Simulation summary

Cu in Fm-3m, cleavage through a sheet of S on Cu sites in the (111) plane, 18.09 S per nm² or 1 per primitive cell of the plane, neutral cell, cut between atomic planes 2.06 Å apart
functional: r2SCAN
rigid decohesion energy at an opening of 0.25 Å: 0.158 J m-2
rigid decohesion energy at an opening of 0.35 Å: 0.252 J m-2
rigid decohesion energy at an opening of 0.45 Å: 0.348 J m-2
rigid decohesion energy at an opening of 0.65 Å: 0.524 J m-2
rigid decohesion energy at an opening of 0.9 Å: 0.702 J m-2
rigid decohesion energy at an opening of 1.4 Å: 0.935 J m-2

the reaction AlH(CH3)2* → Al(CH3)2* + H* on Al-terminated Al3Ti(110) precovered with 15.0 F per nm², 1.4 nm² cell
functional: harmonic transition-state theory on optB88-vdW//rev-vdW-DF2
remark: the same calculation in rev-vdW-DF2 missed its lab check on clean surfaces' barriers; the surface itself rearranges; an adsorbed state may be short-lived; the layer has a lower arrangement that the search missed; the saddle has no imaginary mode on a rigid slab; may include a further rebuilding of the surface
lg(k_fwd/s⁻¹) at 200 °C: 10.8
lg(k_fwd/s⁻¹) at 300 °C: 11.1
lg(k_fwd/s⁻¹) at 400 °C: 11.3

gaseous VEt3(OH)⁺, singlet, cation of: triethyl(hydroxo)vanadium
functional: ωB97X-D3(BJ)
widest C–V–O angle: 105 degrees

InGaZnO4 in P2/m, vacancy on the zinc sublattice paired with nitrogen incorporated on the oxygen sublattice, with its cations ordered, on the O site with 2 Ga + 2 Zn neighbours at a mean 1.99 Å, net spin 2 μB at charge +1 and 1 μB at charge 0
functional: HISS
remark: one charge is never the lowest (negative U); this method missed its lab check
(1+/0) CTL above the VBM: 2.88 eV
donor ionization energy (1+/0): 1.16 eV

the reaction AlHBr* → AlBr* + H* on Al-terminated D023-ZrAl3(110)
functional: harmonic transition-state theory on RPBE//rev-vdW-DF2
lg(k_fwd/s⁻¹) at 200 °C: 11.0
lg(k_fwd/s⁻¹) at 300 °C: 11.4
lg(k_fwd/s⁻¹) at 400 °C: 11.7
log10 of the reverse rate coefficient in s⁻¹ per surface site at 300 °C, for unit coverages of the reacting species: 11.7

β-Ga2O3 in C2/m, N on O's site next to a vacancy of O, on the O site with 4 Ga neighbours at a mean 2.01 Å and the O site with 3 Ga neighbours at a mean 1.87 Å, net spin 0 μB at charge +3 and 1 μB at charge +2
functional: DD-r2SCAN
remark: a lower electronic state was found; the pair isn't bound at some charges; from an extrapolated curve; such values missed their lab check
relaxation energy in charge state +2, from the equilibrium geometry of charge state +3: 4.22 eV
HR factor, q = +2, starting at the q = +3 geometry: 120

amorphous mixed oxide of indium, gallium and zinc in the atomic proportions 5:1:6, O atom (bonded to 1 In and 3 Zn; 3.03 Å from the defect) at an O vacancy holding two H (charge 0; as two H on metals; the missing O was bonded to 4 Zn; nearest metals Zn at 1.9 Å, Zn at 1.9 Å, Zn at 1.9 Å, Zn at 2.2 Å and Ga at 3.5 Å)
functional: r2SCAN
remark: such values missed their lab check; a learned potential made the glass
¹⁷O NMR quadrupolar coupling parameter C_Q: 1.71 MHz
electric field gradient asymmetry parameter: 0.37

paraguanajuatite (Bi2Se3), iron in an interstitial position
functional: r2SCAN+rVV10
remark: a lower state may be missing
number of unpaired electrons in the +3 charge state: 5
number of unpaired electrons in the +2 charge state: 4
local magnetic moment on the Fe atom in charge state +3, within its PAW sphere: 3.57 μ_B
local magnetic moment on the Fe atom in charge state +2, within its PAW sphere: 3.40 μ_B

Ru(0001) slab with H adatoms in threefold fcc sites at full monolayer coverage, Cl atom (bonded to Si; one of 2 alike) of intact adsorbed SiCl2, coverage 0.99 per nm²
functional: RPBE ΔSCF on r2SCAN+rVV10 geometries
remark: not checked against measurements; a bond of the surface opens
BE(Cl 2p3/2) + Φ(adsorbate-free surface) − BE(Cl 2p3/2, Cl bonded to Si in SiCl2 gas): -2.35 eV

gaseous Mo(NHSi(NH2)3)(CO)2(NO)
functional: ωB97X-D3(BJ)
total dipole moment: 5.99 D

amorphous mixed oxide of indium, gallium and zinc in the atomic proportions 1:4:1, O atom (bonded to 2 Ga and 1 Zn; 3.54 Å from the defect) at interstitial H (charge -1; as H on metal; nearest metals In at 1.9 Å, Ga at 1.9 Å, Zn at 2.6 Å, Ga at 2.8 Å and Zn at 3.1 Å)
functional: LAK on r2SCAN geometries
remark: such values missed their lab check; a learned potential made the glass; usually not the lowest form at this charge; includes a lasting rearrangement of the glass
¹⁷O NMR quadrupolar coupling parameter C_Q: 3.38 MHz

amorphous Ga-Zn-O with Ga:Zn = 5:1, O atom (bonded to 3 Ga at 1.87 to 2.06 Å), defect-free, quenched sample 3
functional: r2SCAN with semicore states
remark: such values missed their lab check; a learned potential made the glass
¹⁷O NMR quadrupolar coupling parameter C_Q: 5.01 MHz

4H-SiC in P63mc, O on C's site next to Ti on Si's site, 4H polytype, charge -1, spin 1/2, on the hexagonal site of C and the quasi-cubic site of Si, about Cs symmetry, nucleus: Si with 4 C at 1.84 to 1.89 Å, 3.32 Å from the atom with the most spin, mean of 2 alike
functional: DD-PBE0 on HSE06 geometries
remark: the isotropic part lacks core polarization
Fermi-contact hyperfine coupling a for silicon-29: -18.8 MHz
anisotropic part b of the silicon-29 hyperfine interaction (where A∥ = a + 2b): -1.39 MHz

O vacancy near the interface of nitrided SiO2 on 4H-SiC(11-20), 0.6 Å into the amorphous SiO2 from interface 1, at a site bonded to 2 Si
functional: HSE06
remark: one site in one model
M_tot (spin) for charge state +1: 1 μ_B
d_min(Si–Si) across the vacancy, q = +1: 3.09 Å
maximum on-site spin moment from Hirshfeld partitioning, on Si, charge state +1: 0.30 μ_B

the reaction HCl* → Cl* + H* on Al-terminated Al3Ta(110) precovered with 8.6 Cl per nm², 1.4 nm² cell
functional: optB88-vdW//rev-vdW-DF2
remark: the same calculation in rev-vdW-DF2 missed its lab check on clean surfaces' barriers; the surface itself rearranges; the layer has a lower arrangement that the search missed; may include a further rebuilding of the surface
forward barrier E_a,fwd, referenced to the adsorbed reactant: 0.81 eV

reaction Rh(MeCp)(chd)* → Rh(chd)* + (MeCp)* on Rh(211) precovered with 1.7 (MeCp) per nm², 1.78 nm² cell, chd: 1,3-cyclohexadiene
functional: RPBE//rev-vdW-DF2
remark: an adsorbed state may be short-lived; the layer has a lower arrangement that the search missed; the barrier may be far too high, as the top wasn't joined to the reactant; no saddle, as the path falls straight to the products; the reactant is unbound in this method, so this means little
barrier along the proposed path, relative to the adsorbed reactant: 1.17 eV

Mo–N bond-breaking step in wet etching of surface-oxidized molybdenum nitride by aqueous H2O2 (MoO2(OH)-NHMoO2OH cluster, no O–O scission), 3 further explicit waters, etchant at 1 mol/L, a path on which the metal first binds the new group
functional: ωB97M-V/SMD//B3LYP-D4
remark: this method missed its lab check; the metal has fewer neighbors than in many solids, so may react far more easily than its film; the metal may hold too few waters; ωB97M-V's barriers on metals are below measured ones; forms with a further bridge, which can be much lower, were left out
overall free-energy barrier ΔG‡ (25 °C, largest climb from the reactants or any earlier minimum): 20.7 kJ mol⁻¹
per-bond log10 TST rate (rate in s⁻¹) for 1 M etchant at T = 25 °C: 9.2

Hf0.5Zr0.5O2 (orthorhombic, (100) orientation) on SiO2 (amorphous), O atom (bonded to 2 Si at 1.69 to 1.70 Å, 1 Hf at 2.52 Å and 1 Zr at 2.79 Å; 2.8 Å from the defect's centre; 0.4 Å into the amorphous SiO2 from the interface) at an O vacancy with added Cl (charge +1; 0.1 Å into the amorphous SiO2 from the interface) in a stack
functional: PBEsol ΔSCF on HSE06 geometries
remark: atoms' shifts narrowly missed their lab check; one small model of the interface; the alloy is an ordered stand-in; includes this model's interface dipole
O 1s core-level binding-energy shift relative to the mean line inside the defect-free orthorhombic Hf0.5Zr0.5O2: 2.26 eV
O 1s initial-state shift relative to the mean line in orthorhombic-phase Hf0.5Zr0.5O2 without the defect: 1.30 eV
screening part of the O 1s XPS chemical shift, measured from the mean line position within the orthorhombic Hf0.5Zr0.5O2 with the defect absent: 0.96 eV

a P vacancy near the interface of Al2O3 on In-terminated InP(001), 2.0 Å into the InP from interface 1, the upper cation-terminated (001) face of InP against Al2O3, at a site bonded to 4 In
functional: TASK
remark: one site in one model; includes a wider rearrangement of the stack; a charge may be bound only by the small cell; the same calculation in HSE06 missed its lab check
thermodynamic charge-state transition energy (+1/0) from the valence band top of InP: 0.94 eV

TeO2 (amorphous), reaction Te-O + H2O → Te-OH + H-O of one molecule with one Te-O bond, at one 2.02 Å bond picked as typical, with the attacked Te bonded to 4 O, and the leaving O to 2 Te at an angle of 119° to the bond
functional: r2SCAN+rVV10
remark: a learned potential made the glass
ΔE_ZPE (free gas + empty glass → pre-reactive complex): 0.09 eV

diffusion of Sn along the Cu(111)–β-Si3N4(0001) coincidence boundary, matched at 9:1 surface cells, rotated by 0°, Si3N4 strained by -0.3% and -0.3%
functional: PBEsol
remark: the same calculation in r2SCAN missed its lab check; an idealized interface
Sn_Cu–V_Cu pair migration barrier along [-101]: 1.42 eV
Sn_Cu–V_Cu pair migration barrier along [1-21]: 1.42 eV

interstitial H in amorphous In-Mg oxide (In:Mg = 5:1), charge -1, as a hydroxyl whose O is bonded to Mg at 1.97 Å, In at 2.19 Å, Mg at 2.49 Å, with the next O 1.5 Å from H
functional: r2SCAN
remark: a learned potential made the glass; this method's wavenumbers just missed their lab check
harmonic O–H stretch wavenumber: 2632 cm⁻¹
d_O-H: 1.019 Å
Bader atomic charge of H: 0.60 e

Zn_4 on bare Ge(100)-p(2×2) featuring buckled surface dimers, no passivation, unreacted with the surface
functional: PBEsol
remark: the same calculation in r2SCAN+rVV10 missed its lab check; may include a change of the surface itself
energy of the heaped or upright form relative to the flat-lying form: 0.58 eV

pristine α-Al2O3(1-102), ordered monolayer of the phosphonic acid C4H11O3P (R-PO(OH)2 → RPO3H* + H*, R = butyl, H* on a surface anion)
functional: optB88-vdW on rev-vdW-DF2 geometries
remark: this kind of calculation missed its lab check; at one density or more, protons moved, so the layer isn't quite the equation's product
molecular surface concentration (2.74 or 4.11, whichever has the lower energy per molecule): 2.74 molecules/nm²